{"formula": "orthorhombic Zn₃Au₂", "sg": "Cmcm, No. 63", "xc": "DFT-r2SCAN", "interband ε2 at 0.5 eV": 96, "interband ε2 at 0.75 eV": 57, "interband ε2 at 1 eV": 33, "interband ε2 at 1.25 eV": 23, "interband ε2 at 1.5 eV": 17, "interband ε2 at 2 eV": 16}
{"formula": "VCrCoGa", "sg": "F-43m", "xc": "DFT-r2SCAN", "interband ε2 at 3 eV": 20, "interband ε2 at 5 eV": 7.5}
{"formula": "Y3O2N", "sg": "Pnma", "xc": "DFT-r2SCAN", "interband ε2 at 0.5 eV": 25, "interband ε2 at 0.75 eV": 7.1, "interband ε2 at 1 eV": 3.2, "interband ε2 at 1.25 eV": 2.0, "interband ε2 at 1.5 eV": 1.3, "interband ε2 at 2 eV": 0.79}
{"formula": "orthorhombic Zn₁₀Ag₂La", "sg": "Fmmm, No. 69", "xc": "DFT-r2SCAN", "interband ε2 at 0.5 eV": 130, "interband ε2 at 0.75 eV": 70, "interband ε2 at 1 eV": 43, "interband ε2 at 1.25 eV": 36, "interband ε2 at 1.5 eV": 31, "interband ε2 at 2 eV": 28}
{"formula": "hexagonal Mg₂Tb", "sg": "P6₃/mmc, No. 194", "xc": "DFT-r2SCAN", "interband ε2 at 0.5 eV": 106, "interband ε2 at 0.75 eV": 59, "interband ε2 at 1 eV": 34, "interband ε2 at 1.25 eV": 20, "interband ε2 at 1.5 eV": 12, "interband ε2 at 2 eV": 10}
{"formula": "orthorhombic CuPd₄W", "sg": "Pmmm, No. 47", "xc": "DFT-r2SCAN", "interband ε2 at 3 eV": 20, "interband ε2 at 5 eV": 6.0}
{"formula": "LiTaIr2", "sg": "Fm-3m", "xc": "DFT-r2SCAN", "interband ε2 at 0.5 eV": 60, "interband ε2 at 0.75 eV": 54, "interband ε2 at 1 eV": 55, "interband ε2 at 1.25 eV": 53, "interband ε2 at 1.5 eV": 47, "interband ε2 at 2 eV": 22}
{"formula": "orthorhombic Rh₃Ti₂Ge", "sg": "Cmmm, No. 65", "xc": "DFT-r2SCAN", "interband ε2 at 3 eV": 25, "interband ε2 at 5 eV": 11}
{"formula": "hexagonal Ta₂BAs", "sg": "P6₃/mmc, No. 194", "xc": "DFT-r2SCAN", "interband ε2 at 3 eV": 14, "interband ε2 at 5 eV": 15}
{"formula": "MgZn2Cr3O8", "sg": "R-3m", "xc": "r²SCAN+U", "interband ε2 at 3 eV": 0.34, "interband ε2 at 5 eV": 2.6}
{"formula": "tetragonal Zn₅Ir₄", "sg": "I4/mmm, No. 139", "xc": "DFT-r2SCAN", "interband ε2 at 0.5 eV": 39, "interband ε2 at 0.75 eV": 29, "interband ε2 at 1 eV": 27, "interband ε2 at 1.25 eV": 23, "interband ε2 at 1.5 eV": 23, "interband ε2 at 2 eV": 19}
{"formula": "orthorhombic Cu₄PtPd₂", "sg": "Immm, No. 71", "xc": "DFT-r2SCAN", "interband ε2 at 0.5 eV": 88, "interband ε2 at 0.75 eV": 50, "interband ε2 at 1 eV": 38, "interband ε2 at 1.25 eV": 30, "interband ε2 at 1.5 eV": 25, "interband ε2 at 2 eV": 19}
{"formula": "trigonal VNbCSe₂", "sg": "P3m1, No. 156", "xc": "r²SCAN+rVV10", "interband ε2 at 3 eV": 14, "interband ε2 at 5 eV": 9.4}
{"formula": "cubic PaP", "sg": "Fm3̄m, No. 225", "xc": "DFT-r2SCAN", "interband ε2 at 3 eV": 6.9, "interband ε2 at 5 eV": 5.9}
{"formula": "Ni₂La₃O₇-2222", "sg": "Cmcm, No. 63", "xc": "r²SCAN+U", "interband ε2 at 0.5 eV": 5.7, "interband ε2 at 0.75 eV": 7.4, "interband ε2 at 1 eV": 2.9, "interband ε2 at 1.25 eV": 1.9, "interband ε2 at 1.5 eV": 1.6, "interband ε2 at 2 eV": 1.5}
{"formula": "TiGa6", "sg": "P63/mmc", "xc": "DFT-r2SCAN", "interband ε2 at 0.5 eV": 69, "interband ε2 at 0.75 eV": 70, "interband ε2 at 1 eV": 36, "interband ε2 at 1.25 eV": 36, "interband ε2 at 1.5 eV": 26, "interband ε2 at 2 eV": 34}